{"compound": "YNbSn", "space_group": "P4/nmm", "method": "r²SCAN", "per-atom electron population of the occupied Sn(5p) states": 3.1, "occupied Sn 5p band centre relative to EF [eV]": -2.45}
{"compound": "Li4MnGeO6", "space_group": "C2", "method": "r2SCAN+U", "per-atom electron population of the occupied O(2p) states": 5.1, "oxygen 2p band centre (filled states only, valence band top at zero) [eV]": -2.18}
{"compound": "Nb6VW5", "space_group": "Immm", "method": "r²SCAN", "per-atom electron population of the occupied Nb(4d) states": 4.3, "occupied Nb 4d band centre relative to EF [eV]": -2.10, "per-atom electron population of the occupied V(3d) states": 3.8, "occupied V 3d band centre relative to EF [eV]": -1.43, "per-atom electron population of the occupied W(5d) states": 4.9, "occupied W 5d band centre relative to EF [eV]": -2.00}
{"compound": "CrPaO4", "space_group": "Pbcn", "method": "r2SCAN+U", "per-atom electron population of the occupied O(2p) states": 4.7, "oxygen 2p band centre (filled states only, valence band top at zero) [eV]": -3.11}
{"compound": "K2AgClF6", "space_group": "P-1", "method": "r²SCAN", "per-atom electron population of the occupied F(2p) states": 5.6, "fluorine 2p band centre (filled states only, valence band top at zero) [eV]": -2.74}
{"compound": "Hf2Pt9Bi", "space_group": "P4/mmm", "method": "r²SCAN", "per-atom electron population of the occupied Hf(5d) states": 2.8, "occupied Hf 5d band centre relative to EF [eV]": -4.39, "per-atom electron population of the occupied Pt(5d) states": 9.0, "occupied Pt 5d band centre relative to EF [eV]": -3.87, "per-atom electron population of the occupied Bi(6s) states": 1.8, "occupied Bi 6s band centre relative to EF [eV]": -11.79}
{"compound": "Ti4Ge3Si", "space_group": "P2_1/m", "method": "r²SCAN", "per-atom electron population of the occupied Ti(3d) states": 3.1, "occupied Ti 3d band centre relative to EF [eV]": -1.98, "per-atom electron population of the occupied Ge(4s) states": 1.3, "occupied Ge 4s band centre relative to EF [eV]": -9.63, "per-atom electron population of the occupied Ge(4p) states": 3.0, "occupied Ge 4p band centre relative to EF [eV]": -3.90}
{"compound": "RbPbMoF6", "space_group": "Imma", "method": "r2SCAN+U", "per-atom electron population of the occupied Mo(4d) states": 3.9, "molybdenum 4d band centre (filled states only, valence band top at zero) [eV]": -2.66, "per-atom electron population of the occupied F(2p) states": 5.6, "fluorine 2p band centre (filled states only, valence band top at zero) [eV]": -4.20}
{"compound": "Pt4SeS3", "space_group": "P-4m2", "method": "r²SCAN", "per-atom electron population of the occupied Pt(5d) states": 8.7, "platinum 5d band centre (filled states only, valence band top at zero) [eV]": -2.68, "per-atom electron population of the occupied Se(4p) states": 4.3, "selenium 4p band centre (filled states only, valence band top at zero) [eV]": -4.24, "per-atom electron population of the occupied S(3p) states": 4.4, "sulfur 3p band centre (filled states only, valence band top at zero) [eV]": -4.63}
{"compound": "Ba6Bi2AsS", "space_group": "P21/c", "method": "r2SCAN+rVV10", "per-atom electron population of the occupied Ba(5p) states": 6.0, "occupied Ba 5p band centre relative to EF [eV]": -14.48, "per-atom electron population of the occupied Bi(6s) states": 1.9, "occupied Bi 6s band centre relative to EF [eV]": -10.43, "per-atom electron population of the occupied Bi(6p) states": 4.9, "occupied Bi 6p band centre relative to EF [eV]": -1.92}
{"compound": "Zr5Co2Ge", "space_group": "I4/mcm", "method": "r²SCAN", "per-atom electron population of the occupied Ge(4p) states": 3.2, "occupied Ge 4p band centre relative to EF [eV]": -2.80}
{"compound": "Sr6SbAs2I3", "space_group": "C2/m", "method": "r2SCAN+rVV10", "per-atom electron population of the occupied Sb(5s) states": 1.7, "antimony 5s band centre (filled states only, valence band top at zero) [eV]": -7.49, "per-atom electron population of the occupied Sb(5p) states": 5.0, "antimony 5p band centre (filled states only, valence band top at zero) [eV]": -0.49, "per-atom electron population of the occupied As(4s) states": 1.8, "arsenic 4s band centre (filled states only, valence band top at zero) [eV]": -8.81}
{"compound": "YFe4Ga8", "space_group": "I4/mmm", "method": "r²SCAN", "per-atom electron population of the occupied Y(4d) states": 2.3, "occupied Y 4d band centre relative to EF [eV]": -2.76, "per-atom electron population of the occupied Fe(3d) states": 6.8, "occupied Fe 3d band centre relative to EF [eV]": -2.38, "per-atom electron population of the occupied Ga(4s) states": 1.1, "occupied Ga 4s band centre relative to EF [eV]": -6.91}
{"compound": "Cd2AsCl2", "space_group": "P21/c", "method": "r2SCAN+rVV10", "per-atom electron population of the occupied Cl(3p) states": 5.7, "chlorine 3p band centre (filled states only, valence band top at zero) [eV]": -3.69}
{"compound": "Y3Mg3Au2Ga", "space_group": "P-62m", "method": "r²SCAN", "per-atom electron population of the occupied Y(4d) states": 2.2, "occupied Y 4d band centre relative to EF [eV]": -1.99, "per-atom electron population of the occupied Au(5d) states": 9.6, "occupied Au 5d band centre relative to EF [eV]": -5.08, "per-atom electron population of the occupied Ga(4s) states": 1.5, "occupied Ga 4s band centre relative to EF [eV]": -6.50}
{"compound": "Ti4ZnGeC2", "space_group": "P-6m2", "method": "r²SCAN", "per-atom electron population of the occupied Ti(3d) states": 2.9, "occupied Ti 3d band centre relative to EF [eV]": -2.32, "per-atom electron population of the occupied Zn(3d) states": 9.9, "occupied Zn 3d band centre relative to EF [eV]": -6.77, "per-atom electron population of the occupied Ge(4s) states": 1.5, "occupied Ge 4s band centre relative to EF [eV]": -8.68}
{"compound": "Y2Pd3Ga9", "space_group": "C2/c", "method": "r²SCAN", "per-atom electron population of the occupied Ga(4p) states": 2.1, "occupied Ga 4p band centre relative to EF [eV]": -4.28}
{"compound": "Mg3PdIn2", "space_group": "Cmmm", "method": "r²SCAN", "per-atom electron population of the occupied Pd(4d) states": 9.6, "occupied Pd 4d band centre relative to EF [eV]": -3.29, "per-atom electron population of the occupied In(5s) states": 1.5, "occupied In 5s band centre relative to EF [eV]": -5.59, "per-atom electron population of the occupied In(5p) states": 2.9, "occupied In 5p band centre relative to EF [eV]": -3.00}
{"compound": "LaGaSi", "space_group": "P3m1", "method": "r²SCAN", "per-atom electron population of the occupied La(5d) states": 2.2, "occupied La 5d band centre relative to EF [eV]": -2.38, "per-atom electron population of the occupied La(4f) states": 0.1, "occupied La 4f band centre relative to EF [eV]": -1.98, "per-atom electron population of the occupied Ga(4s) states": 1.0, "occupied Ga 4s band centre relative to EF [eV]": -7.68}
{"compound": "TiCuAu2", "space_group": "Pmmm", "method": "r²SCAN", "per-atom electron population of the occupied Ti(3d) states": 2.9, "occupied Ti 3d band centre relative to EF [eV]": -1.97, "per-atom electron population of the occupied Cu(3d) states": 9.8, "occupied Cu 3d band centre relative to EF [eV]": -2.55, "per-atom electron population of the occupied Au(5d) states": 9.6, "occupied Au 5d band centre relative to EF [eV]": -5.13}
{"compound": "Zn17Ga2", "space_group": "R-3m", "method": "r²SCAN", "per-atom electron population of the occupied Zn(3d) states": 10, "occupied Zn 3d band centre relative to EF [eV]": -7.90, "per-atom electron population of the occupied Ga(4s) states": 1.9, "occupied Ga 4s band centre relative to EF [eV]": -5.30, "per-atom electron population of the occupied Ga(4p) states": 2.7, "occupied Ga 4p band centre relative to EF [eV]": -3.45}
{"compound": "Na2Mn2SnS6", "space_group": "C2/m", "method": "r²SCAN", "per-atom electron population of the occupied Mn(3d) states": 5.2, "manganese 3d band centre (filled states only, valence band top at zero) [eV]": -2.95, "per-atom electron population of the occupied Sn(5s) states": 1.2, "tin 5s band centre (filled states only, valence band top at zero) [eV]": -8.27, "per-atom electron population of the occupied Sn(5p) states": 2.0, "per-atom electron population of the occupied S(3p) states": 4.8}
{"compound": "BaGaAs2", "space_group": "C2/c", "method": "r2SCAN+rVV10", "per-atom electron population of the occupied Ba(5p) states": 6.0, "barium 5p band centre (filled states only, valence band top at zero) [eV]": -13.49, "per-atom electron population of the occupied Ga(4s) states": 1.1, "gallium 4s band centre (filled states only, valence band top at zero) [eV]": -6.74, "per-atom electron population of the occupied Ga(4p) states": 1.9, "per-atom electron population of the occupied As(4s) states": 1.6}
{"compound": "CaBi2F12", "space_group": "P-1", "method": "r2SCAN+rVV10", "per-atom electron population of the occupied Bi(6s) states": 0.9, "bismuth 6s band centre (filled states only, valence band top at zero) [eV]": -7.48, "per-atom electron population of the occupied Bi(6p) states": 0.8, "bismuth 6p band centre (filled states only, valence band top at zero) [eV]": -3.04, "per-atom electron population of the occupied F(2p) states": 5.6, "fluorine 2p band centre (filled states only, valence band top at zero) [eV]": -1.15}
{"compound": "Nb4V2Ga3N3", "space_group": "C2/c", "method": "r²SCAN", "per-atom electron population of the occupied Nb(4d) states": 3.9, "occupied Nb 4d band centre relative to EF [eV]": -3.33, "per-atom electron population of the occupied V(3d) states": 3.8, "occupied V 3d band centre relative to EF [eV]": -2.36, "per-atom electron population of the occupied Ga(4s) states": 1.1, "occupied Ga 4s band centre relative to EF [eV]": -6.81}
{"compound": "Sc5As2Se2", "space_group": "Cmce", "method": "r²SCAN", "per-atom electron population of the occupied Se(4p) states": 4.7, "occupied Se 4p band centre relative to EF [eV]": -5.05}
{"compound": "Na4Ni(P2O7)F2", "space_group": "Imma", "method": "r2SCAN+U", "per-atom electron population of the occupied Ni(3d) states": 8.2, "nickel 3d band centre (filled states only, valence band top at zero) [eV]": -1.92, "per-atom electron population of the occupied P(3p) states": 1.1, "phosphorus 3p band centre (filled states only, valence band top at zero) [eV]": -5.20, "per-atom electron population of the occupied O(2p) states": 5.1, "oxygen 2p band centre (filled states only, valence band top at zero) [eV]": -2.93}
{"compound": "IrPt5", "space_group": "C2/m", "method": "r²SCAN", "per-atom electron population of the occupied Ir(5d) states": 7.8, "occupied Ir 5d band centre relative to EF [eV]": -3.42, "per-atom electron population of the occupied Pt(5d) states": 8.9, "occupied Pt 5d band centre relative to EF [eV]": -3.61}
{"compound": "LaMgIrSi2", "space_group": "I-4m2", "method": "r²SCAN", "per-atom electron population of the occupied La(5d) states": 2.4, "occupied La 5d band centre relative to EF [eV]": -2.42, "per-atom electron population of the occupied La(4f) states": 0.2, "occupied La 4f band centre relative to EF [eV]": -1.85, "per-atom electron population of the occupied Ir(5d) states": 8.2, "occupied Ir 5d band centre relative to EF [eV]": -2.56}
{"compound": "AcAsO4", "space_group": "P21/c", "method": "r²SCAN", "per-atom electron population of the occupied Ac(6d) states": 1.0, "actinium 6d band centre (filled states only, valence band top at zero) [eV]": -2.49, "per-atom electron population of the occupied Ac(5f) states": 0.4, "actinium 5f band centre (filled states only, valence band top at zero) [eV]": -1.99, "per-atom electron population of the occupied As(4s) states": 0.5, "arsenic 4s band centre (filled states only, valence band top at zero) [eV]": -7.47}
{"compound": "C18H15N3O", "space_group": "P-1", "method": "r2SCAN+rVV10", "per-atom electron population of the occupied N(2p) states": 3.1, "nitrogen 2p band centre (filled states only, valence band top at zero) [eV]": -6.22}
{"compound": "Cs3Ta2S11", "space_group": "P2_1/c", "method": "r2SCAN+rVV10", "per-atom electron population of the occupied Cs(5p) states": 6.0, "cesium 5p band centre (filled states only, valence band top at zero) [eV]": -7.97, "per-atom electron population of the occupied Ta(5d) states": 3.7, "per-atom electron population of the occupied S(3p) states": 4.4, "sulfur 3p band centre (filled states only, valence band top at zero) [eV]": -2.99}